At the HSE06 on r²SCAN geometries level, a Zn atom (neighbours O at 1.88, 1.92 and 2.03 Å; nearest metal Ga at 2.85 Å; 2.11 Å from the defect) at an O vacancy (charge +1; the missing O was bonded to 2 In and 2 Zn; nearest metals In at 2.0 Å, Zn at 2.1 Å, Zn at 2.3 Å, In at 2.8 Å and Zn at 3.2 Å) in amorphous phase of In-Ga-Zn-O with 1:3:2 cation stoichiometry (remark: a learned potential made the glass; this form is never the stable one in HSE06) shows a net s spin on the atom (in its PAW sphere) of 0.012 electrons, a net p spin on the atom (in its PAW sphere) of 0.017 electrons and a net d spin on the atom (in its PAW sphere) of 0.008 electrons.
At the PBEsol ΔSCF on HSE06 geometries level, an O atom (bonded to 2 Si at 1.63 to 1.64 Å with an angle of 132°; 2.5 Å from the defect's centre; 2.8 Å into the amorphous SiO2 from the interface) at an O vacancy (charge 0; 2.7 Å into the amorphous SiO2 from the interface) in a stack of film of SiO<sub>2</sub> on (001) Si<sub>0.75</sub>Ge<sub>0.25</sub> fully strained to Si (remark: atoms' shifts narrowly missed their lab check; one small model of the interface; the alloy is an ordered stand-in) shows a core-level O 1s binding-energy shift (relative to the same atom without the defect) of -0.31 eV, an initial-state part of the O 1s shift (relative to the same atom without the defect) of -0.05 eV and a final-state (screening) part of the O 1s shift (relative to the same atom without the defect) of -0.26 eV.
At the HISS level, O interstitial near the o-HfO<sub>2</sub>(100)/a-SiO<sub>2</sub> interface (site in a-SiO<sub>2</sub> at 6.2 Å from interface no. 2, coordinated by 2 Si in the 0 state and by 2 Si in the -2 state) (remark: one site in one model; the defect moves or rebonds away from this site; its depth differs with its charge; the same calculation in HSE06 missed its lab check) shows an effective correlation energy U (charge -1) of -0.63 eV.
According to harmonic transition-state theory on rev-vdW-DF2, the reaction SiHI2* → SiHI* + I* on Si-terminated ZrSi2(021) (axes c < a < b) (remark: this method missed its lab check on barriers) has a log10 of the forward rate constant in s⁻¹ (200 °C) of 12.5, a log10 of the forward rate constant in s⁻¹ (300 °C) of 12.5, a log10 of the forward rate constant in s⁻¹ (400 °C) of 12.5 and a log10 of the backward rate constant in s⁻¹ (300 °C, per site at unit coverages) of 4.5.
At the ωB97M-V/SMD//B3LYP-D4 level, the aqueous cleavage of the B-O bond of [B(OH)3-OSiH3]⁻ (a cluster model of borosilicate glass) by water (helped by H3PO4) (3 more waters included explicitly, 1 mol dm⁻³ etchant, proceeds dissociatively) (remark: this method missed its lab check) shows a Gibbs energy barrier at 25 °C (largest rise from the reactants or any minimum reached first) of 41.4 kJ/mol and a log10 of the Eyring rate per bond in s⁻¹ (25 °C, 1 mol/L of etchant) of 5.5.
According to transition-state theory on rev-vdW-DF2//r²SCAN+rVV10, iodoethane adsorbed on amorphous SiO2 with 4.1 OH per nm² (1.45 nm² cell) (remark: not checked against measurements; one patch of a glass that a learned potential made; the slab has a lower form) has a Arrhenius activation energy of molecular desorption (250 °C) of 0.61 eV, a log10 of the rate constant of molecular desorption in s⁻¹ (150 °C) of 8.9, a log10 of the rate constant of molecular desorption in s⁻¹ (250 °C) of 10.3, a log10 of the rate constant of molecular desorption in s⁻¹ (350 °C) of 11.3 and a log10 of the rate constant of molecular desorption in s⁻¹ (450 °C) of 11.9.
At the rev-vdW-DF2 level, a single F-for-Ti substitution 1.3 Å under the terminating Al plane of Al<sub>3</sub>Ti(110) (fluorine relaxes away from the ideal site) (remark: metastable, as the impurity lies lower away from the site) shows a height of F above the clean surface's top atoms of 0.11 Å, a displacement of F from the lattice site of 2.16 Å, a distance from F to the nearest Al of 1.86 Å, a Bader charge of F of -1.00 e and a largest displacement of a host atom of 0.51 Å.
According to rev-vdW-DF2, the reaction H2O* → OH* + H* on Mo(110) precovered with 6.2 Br per nm² (1.12 nm² cell) has a O-H distance in the transition state (breaking bond) of 1.21 Å, a magnitude of the transition state's imaginary frequency (rigid slab) of 1253 cm-1, a net Bader charge on the adsorbate in the transition state of -0.36 e and a zero-point correction to the forward barrier of -0.18 eV.